Simulation summary

| Compound | System | Method | Shortest O–Mo bond length between adsorbate and surface [angstrom] |
|---|---|---|---|
| atomic O adsorbed on Mo(110) precovered with 4.5 N(CH3)2 per nm² | 1.12 nm² cell | rev-vdW-DF2 | 2.02 |